Mg2Co3CrS8 (R-3m) by r2SCAN + SOC → magnetocrystalline anisotropy energy per unit volume -0.014 MJ/m³, magnetic anisotropy energy (MAE) -0.021 meV per magnetic atom
Mg2B2O5 (P1) by r²SCAN → energy separation ΔE to the next valence band 0.69 eV